Computed values

formula; symmetry; case; method; volume [Å³/atom]
tungsten triselenide (WSe3); Pm-3m, no. 221; -; PET-OMAD-S (machine-learned potential); 29.1
ordered Bi2Te1.5S0.5Se; Pm, no. 6; under uniaxial strain of -2% in the [001] direction; PET-MAD-S 1.6+D3(BJ) (machine-learned potential); 31.0